Simulation summary

With DFT (PBEsol), we obtain for FeCoB<sub>2</sub> (Pmc2<sub>1</sub>, no. 26) (-3.6% (001) biaxial strain, out-of-plane dimension fixed) a mean distance to the closest neighbouring atom of 1.893 Å, a shortest Fe–neighbor distance in the first coordination shell of 2.008 Å and a longest Fe–neighbour distance in the first coordination sphere of 2.087 Å.
Calculations on ErZnPb (F-43m, no. 216) (+3% (001) biaxial strain, out-of-plane dimension fixed) with DFT (PBEsol) (remark: not the ground state) yield a mean distance to the closest neighbouring atom of 2.937 Å, a shortest Zn–neighbor distance in the first coordination shell of 2.937 Å and a longest Zn–neighbour distance in the first coordination sphere of 2.937 Å.
With r2SCAN meta-GGA, we obtain for Zr<sub>7</sub>P<sub>4</sub>O<sub>8</sub> (P-1, no. 2) (uniaxially strained by +1.5% along [010], zero transverse strain) a mean distance to the closest neighbouring atom of 2.206 Å, a shortest P–neighbor distance in the first coordination shell of 2.553 Å and a longest P–neighbour distance in the first coordination sphere of 2.753 Å.
With DFT (PBE), we obtain for a sheet of SnReS4 a mean distance to the closest neighbouring atom of 2.436 Å, a thickness d from the bottommost to the topmost atom of 3.146 Å, a unit cell dimension a of 3.323 Å, a cell parameter along the b axis of 6.283 Å and an average nearest-neighbor distance at the 6-coordinate Sn site of 2.654 Å.
With DFT (PBEsol), we obtain for Y<sub>2</sub>ScGaN<sub>4</sub> (P4mm, no. 99) (cell parameters taken from Y<sub>2</sub>ScInN<sub>4</sub>) a mean distance to the closest neighbouring atom of 2.194 Å and an average nearest-neighbor distance at the 6-coordinate Ga site of 2.333 Å.
With DFT (PBE), we obtain for LaFe<sub>2</sub>Ge<sub>2</sub> (I4/mmm, no. 139) (cell parameters taken from LaFe<sub>2</sub>Si<sub>2</sub>) a mean distance to the closest neighbouring atom of 2.494 Å and an average nearest-neighbor distance at the 4-coordinate Ge site of 2.324 Å.
Calculations on YIn2N3 (P-3m1) (on the lattice of YSc2N3) with DFT (PBE) yield a mean distance to the closest neighbouring atom of 2.321 Å and an average nearest-neighbor distance at the 6-coordinate In site of 2.318 Å.
Calculations on Ta5C6 (P63/mcm) (on the lattice of Ta5N6) with DFT (PBE) yield a mean distance to the closest neighbouring atom of 2.163 Å and an average nearest-neighbor distance at the 5-coordinate C site of 2.174 Å.
Calculations on a sheet of Ge2WCrTe6 (+1.2% biaxial strain in its plane) with DFT (PBEsol) yield a mean distance to the closest neighbouring atom of 2.606 Å, a thickness d from the bottommost to the topmost atom of 3.379 Å, a shortest W–neighbor distance in the first coordination shell of 2.754 Å and a longest W–neighbour distance in the first coordination sphere of 2.754 Å.
Calculations on AgCuAl<sub>6</sub> (P4/mmm, no. 123) (+1.6% (001) biaxial strain, out-of-plane dimension fixed) with DFT-LDA yield a mean distance to the closest neighbouring atom of 2.767 Å, a shortest Cu–neighbor distance in the first coordination shell of 2.760 Å and a longest Cu–neighbour distance in the first coordination sphere of 2.826 Å.
Calculations on a 2D form of W<sub>2</sub>Se<sub>3</sub>O with DFT (PBEsol) yield a mean distance to the closest neighbouring atom of 2.288 Å, a thickness d from the bottommost to the topmost atom of 3.538 Å, a unit cell dimension a of 3.154 Å, a cell parameter along the b axis of 5.412 Å and an average nearest-neighbor distance at the 3-coordinate O site of 2.077 Å.
With r2SCAN+D3(BJ), we obtain for AsI<sub>3</sub> (arsenic(III) iodide) (R-3, no. 148) (uniaxially strained by +2% along [1-100], zero transverse strain) a mean distance to the closest neighbouring atom of 2.659 Å, a shortest As–neighbor distance in the first coordination shell of 2.658 Å and a longest As–neighbour distance in the first coordination sphere of 3.265 Å.
Calculations on CuAl5 (R-3c) (on the lattice of MoAl5) with DFT (PBEsol) yield a mean distance to the closest neighbouring atom of 2.720 Å and an average nearest-neighbor distance at the 12-coordinate Cu site of 2.776 Å.
With PBE+D3(BJ), we obtain for HfSn<sub>3</sub>S<sub>5</sub>Se<sub>3</sub> (Pm, no. 6) (cell parameters taken from TiSn<sub>3</sub>S<sub>5</sub>Se<sub>3</sub>) a mean distance to the closest neighbouring atom of 2.591 Å and an average nearest-neighbor distance at the 6-coordinate Hf site of 2.569 Å.
Calculations on Ga<sub>2</sub>SbBi (R3m, no. 160) (cell parameters taken from Al<sub>2</sub>SbBi) with DFT (PBEsol) yield a mean distance to the closest neighbouring atom of 2.684 Å and an average nearest-neighbor distance at the 4-coordinate Ga site of 2.707 Å.
Calculations on In<sub>2</sub>Ga<sub>2</sub>P<sub>3</sub>Sb (Pm, no. 6) (cell parameters taken from In<sub>2</sub>Ga<sub>2</sub>As<sub>3</sub>Sb) with DFT (PBE) yield a mean distance to the closest neighbouring atom of 2.565 Å and an average nearest-neighbor distance at the 4-coordinate P site of 2.590 Å.
With DFT (PBEsol), we obtain for a 2D form of CrOBr (chromium oxide bromide) a mean distance to the closest neighbouring atom of 2.126 Å, a thickness d from the bottommost to the topmost atom of 5.316 Å, a unit cell dimension a of 3.254 Å, a cell parameter along the b axis of 3.831 Å and an average nearest-neighbor distance at the 4-coordinate Cr site of 1.999 Å.
With DFT (PBE), we obtain for a 2D form of MoS<sub>2</sub> (molybdenum(IV) sulfide) (uniaxial Δa/a<sub>0</sub> = -1.5%, with a the shortest lattice vector) a mean distance to the closest neighbouring atom of 2.405 Å, a thickness d from the bottommost to the topmost atom of 3.139 Å, a shortest Mo–neighbor distance in the first coordination shell of 2.405 Å, a longest Mo–neighbour distance in the first coordination sphere of 2.418 Å and an in-plane transverse strain of 0.361 %.
Calculations on Sn<sub>2</sub>SeTe (R-3m, no. 166) (+2.25% shear, axes [1-100] and [0001]) with DFT (PBE) yield a mean distance to the closest neighbouring atom of 3.048 Å, a shortest Te–neighbor distance in the first coordination shell of 3.157 Å and a longest Te–neighbour distance in the first coordination sphere of 3.201 Å.
Calculations on Rh<sub>2</sub>Sn (Pnma, no. 62) (uniaxially strained by +2% along [010], zero transverse strain) with r2SCAN meta-GGA yield a mean distance to the closest neighbouring atom of 2.675 Å, a shortest Sn–neighbor distance in the first coordination shell of 2.659 Å and a longest Sn–neighbour distance in the first coordination sphere of 2.969 Å.
Calculations on VInS2Se2 (No. 156) (using the BiVS2Se2 cell parameters) with PBE+D3(BJ) yield a mean distance to the closest neighbouring atom of 2.539 Å and an average nearest-neighbor distance at the 6-coordinate In site of 2.677 Å.
Calculations on SnGeSi<sub>14</sub> (P-42m, no. 111) (uniaxially strained by -4.5% along [100], zero transverse strain) with DFT (PBEsol) yield a mean distance to the closest neighbouring atom of 2.339 Å, a shortest Ge–neighbor distance in the first coordination shell of 2.350 Å and a longest Ge–neighbour distance in the first coordination sphere of 2.350 Å.
Calculations on AuGaAl (F-43m, no. 216) (+4.5% (001) biaxial strain, out-of-plane dimension fixed) with DFT (PBEsol) yield a mean distance to the closest neighbouring atom of 2.686 Å, a shortest Ga–neighbor distance in the first coordination shell of 2.686 Å and a longest Ga–neighbour distance in the first coordination sphere of 2.686 Å.
With DFT (PBEsol), we obtain for Ge<sub>3</sub>Sn (C2/m, no. 12) (+4.5% shear, axes [001] and [010]) a mean distance to the closest neighbouring atom of 2.505 Å, a shortest Ge–neighbor distance in the first coordination shell of 2.442 Å and a longest Ge–neighbour distance in the first coordination sphere of 2.622 Å.